## Ta-Mo compound TaMo in #65, (010) face
BEEF-vdW, on RPBE's structures results
E_ads(O) from BEEF-vdW: -2.20 eV
E_ads(N) from BEEF-vdW: -1.73 eV
BEEF-vdW adsorption energy difference (N minus O): 0.47 eV

## Ga2Ti5N3 in R-3m, neutral N vacancy
r²SCAN results
vacancy-induced Δμ_tot: 0.00 μ_B